Computed values

CH3CH2CH2N(CH3)CH3 adsorbate on Al/Cu-terminated θ-phase CuAl2(101) | detailed balance with unit sticking on optB88-vdW//rev-vdW-DF2 (remark: the same calculation in rev-vdW-DF2 missed its lab check on binding energies) | log10 of the desorption rate constant in s⁻¹ at 200 °C 5.2 | log10 of the desorption rate constant in s⁻¹ at 300 °C 7.3 | log10 of the desorption rate constant in s⁻¹ at 400 °C 8.8
CH3CH(CH3)NH2 on the Al/Cu-terminated η2-CuAl(001) surface, with a the longest and b the shortest cell axis | detailed balance with unit sticking on RPBE//rev-vdW-DF2 (remark: the same calculation in rev-vdW-DF2 missed its lab check on binding energies) | log10 of the desorption rate constant in s⁻¹ at 200 °C 10.4 | log10 of the desorption rate constant in s⁻¹ at 300 °C 11.5 | log10 of the desorption rate constant in s⁻¹ at 400 °C 12.2
Al[N(CH3)2]3 adsorbate on the Al-terminated Ni2Al3(10-11) slab | detailed balance with unit sticking on RPBE//rev-vdW-DF2 (remark: the same calculation in rev-vdW-DF2 missed its lab check on binding energies) | log10 of the desorption rate constant in s⁻¹ at 200 °C 3.2 | log10 of the desorption rate constant in s⁻¹ at 300 °C 6.0 | log10 of the desorption rate constant in s⁻¹ at 400 °C 7.9